Calculated properties

Formula	Symmetry	Case	Method	Surface energy [J/m2]
Cu16AlB15Se32	I-4	(101) surface	r2SCAN meta-GGA	0.45
La8Ag7CuO16	P-1	(210) surface	r2SCAN meta-GGA	0.57